Computed values

DFT-r2SCAN predicts that PaCuPO (P4/nmm, No. 129) has an energy of formation of -1.95 eV per atom.

DFT-r2SCAN gives MgZn2As2 (P-3m1) a mean Bader charge (Mg) of 1.66 e, a mean Bader charge (Zn) of 0.58 e and a mean Bader charge (As) of -1.41 e.

DFT-r2SCAN predicts that TiNi5Al2 (I4/mmm, No. 139) has a permittivity at 633 nm (ε1) of -4.1 and a permittivity at 633 nm (ε2) of 34.

DFT-r2SCAN predicts that V2CoPtH (P4/mmm, No. 123) has a mean interband ε2 from 800 to 2500 nm of 46.

r²SCAN+rVV10 gives K2PdSb2 (Cmcm) a mean Bader basin volume (K) of 23.2 Å³, a mean Bader basin volume (Pd) of 24.3 Å³ and a mean Bader basin volume (Sb) of 44.6 Å³.

DFT-r2SCAN gives Ag3Zn8Ga2 (R-3m, No. 166) an interband ε2 (0.5 eV) of 111, an interband ε2 (0.75 eV) of 89, an interband ε2 (1 eV) of 69, an interband ε2 (1.25 eV) of 48, an interband ε2 (1.5 eV) of 41 and an interband ε2 (2 eV) of 27.

DFT-r2SCAN gives Mg2TiGa (P4/mmm, No. 123) a shear modulus of 51.9 GPa, a Young's modulus of 125 GPa, a Poisson ratio of 0.20, a density of 3.84 g/cm³, a hydrostatic bulk modulus of 70.5 GPa and a universal anisotropy index of 0.42.

DFT-r2SCAN gives Na2Os2O7 (Imma, No. 74) a volume of 12.2 Å³ per atom.

DFT-r2SCAN predicts that RhZn5 (P-62m, No. 189) has a resistivity times mean free path along worst axis of 10.1 ×10⁻¹⁶ Ω m².

r²SCAN+rVV10 predicts that Cs3RhCl6 (C2/m, No. 12) has a bulk modulus of 20 GPa.

DFT-r2SCAN gives NaEuGdH6 (P3) an energy of formation of -0.60 eV per atom.

DFT-HSE06 gives AgIrF6 (C2/m, No. 12) a theoretical band gap of 1.45 eV.

r²SCAN+U+rVV10 shifted to the HSE06 gap gives Cs2NiAuBr6 (I4/mmm, No. 139) a refractive index at 589 nm (across c) of 3.77 and a refractive index at 589 nm (along c) of 2.58.

DFT-r2SCAN gives Sr2ZnSi (P2_1/m, No. 11) a colour CIELAB (L*) of 74, a colour CIELAB (a*) of 2, a colour CIELAB (b*) of 6 and a colour CIELAB (C*) of 7.

DFT-r2SCAN gives Zr2RhIrGe2 (Pmc2_1, No. 26) a reflectance (450 nm) of 48 %, a reflectance (550 nm) of 48 %, a reflectance (633 nm) of 52 % and a reflectance (650 nm) of 53 %.

DFT-r2SCAN gives ErZnGa (P63/mmc) a mean Bader charge (Er) of 1.52 e, a mean Bader charge (Zn) of -0.53 e and a mean Bader charge (Ga) of -0.99 e.

DFT-r2SCAN predicts that Ca2YTaO6 (P2_1/c, No. 14) has an electrons per atom (filled shells, Y 4d) of 1.2, a band centre from the valence band top (filled shells, Y 4d) of -2.25 eV, an electrons per atom (filled shells, Ta 5d) of 2.3, a band centre from the valence band top (filled shells, Ta 5d) of -3.16 eV, an electrons per atom (filled shells, O 2p) of 5.1 and a band centre from the valence band top (filled shells, O 2p) of -1.59 eV.

DFT-r2SCAN gives HfZr2Ir3 (Immm, No. 71) a unscreened plasma energy of free electrons of 3.81 eV, a least unscreened plasma energy over polarisations of 2.58 eV, a lowest plasmon of 15.15 eV, a sunlight absorbed by an opaque piece of 45 %, a daylight through a 10 nm film of 21 % and a width of hyperbolic range of 0.00 eV.

DFT-r2SCAN predicts that Ti10NiSb5 (I422, No. 97) has a field gradient Vzz (Ni) of 3.86 ×10²¹ V/m², a field gradient's asymmetry (Ni) of 0.00, a quadrupole coupling size (Ni) of 15.1 MHz and a highest NQR line (Ni) of 7.57 MHz.

r²SCAN+U predicts that MgCrSi2O6 (Pbca, No. 61) has an energy above hull of 38 meV/atom and a density of 3.50 g/cm³.

r²SCAN+rVV10 predicts that LaYTe2 (R3m, No. 160) has an electrons per atom (filled shells, Te 5p) of 4.4 and a band centre from the Fermi level (filled shells, Te 5p) of -4.10 eV.

DFT-r2SCAN predicts that BaPtZn3 (Imma, No. 74) has a wavelength (dip in reflectance) of 500 nm and a reflectance (dip in reflectance) of 40 %.

DFT-r2SCAN predicts that VPd8 (I4/mmm) has a hydrostatic bulk modulus of 179 GPa.

r²SCAN shifted to the HSE06 gap gives AgGeF5 (C2/c, No. 15) a refractive index at long wavelengths of 1.47, an electronic permittivity of 2.15, a refractive index at 589 nm of 1.48, a birefringence at long wavelengths of 0.013, a birefringence at 589 nm of 0.014 and a Abbe number of 70.